Calculated properties

formula  system  theory  remark  0 K thermochemical limit for the reaction [eV]
electron-induced dipolar dissociation of gaseous PtI3 into I⁻ and PtI2⁺  -  CCSD(T)//ωB97X-D3(BJ)  not checked against measurements  7.55
the gas-phase ion-pair formation e⁻ + Ge(O)H → GeH⁺ + O⁻ + e⁻  -  ωB97M-V//ωB97X-D3(BJ)  not checked against measurements  10.64
gas-phase DI channel e⁻ + SnCl2Br2 → 2e⁻ + SnClBr2⁺ + Cl  -  B2GP-PLYP-D3(BJ)//ωB97X-D3(BJ)  not checked against measurements  11.80
the gas-phase ion-pair formation e⁻ + IrCp(CO)(NMe3) → IrCp(CO)⁻ + NMe3⁺ + e⁻  -  B2GP-PLYP-D3(BJ)//ωB97X-D3(BJ)  not checked against measurements  7.90
the gas-phase dissociative ionization e⁻ + AlMe2(OiPr) → AlMe(OiPr)⁺ + CH3 + 2 e⁻  -  r2SCAN-D4//ωB97X-D3(BJ)  not checked against measurements  9.64
gas-phase dissociative electron attachment e⁻ + SnMe(OH)2 → Sn(OH)2 + CH3⁻  -  r2SCAN-D4//ωB97X-D3(BJ)  not checked against measurements  0.87
gas-phase dissociative ionization e⁻ + IrCp(CO)(py) → IrCp(CO) + pyridine⁺ + 2 e⁻  py: pyridine  r2SCAN-D4//ωB97X-D3(BJ)  not checked against measurements; a ground state's spin is unsure  10.67
the gas-phase ion-pair formation e⁻ + HfFCl → HfF⁺ + Cl⁻ + e⁻  -  CCSD(T)//ωB97X-D3(BJ)  not checked against measurements; spin-contaminated  8.67
gas-phase dissociative electron attachment e⁻ + Ni(dmamp) → Ni⁻ + dmamp  dmamp: 1-dimethylamino-2-methyl-2-propoxo  B2GP-PLYP-D3(BJ)//ωB97X-D3(BJ)  not checked against measurements; the double hybrid and the other functionals disagree; spin-contaminated; an electronic state is unsure  1.79
the gas-phase ion-pair formation e⁻ + GeH2(NH2) → GeH2⁺ (as loosely held pieces) + NH2⁻ + e⁻  -  B2GP-PLYP-D3(BJ)//ωB97X-D3(BJ)  not checked against measurements  10.67
the gas-phase dissociative electron attachment e⁻ + ZnCl2(NCMe) → ZnCl(NCMe)⁻ (as loosely held pieces) + Cl  NCMe: acetonitrile  B2GP-PLYP-D3(BJ)//ωB97X-D3(BJ)  not checked against measurements  2.37
gas-phase dissociative electron attachment e⁻ + Si(OMe)3(OCH2CF3) → Si(OMe)3⁻ + OCH2CF3  -  ωB97M-V//ωB97X-D3(BJ)  not checked against measurements  3.94